According to PBE+D3(BJ), AlBP2 (P-6m2) has a compression modulus of 54 GPa.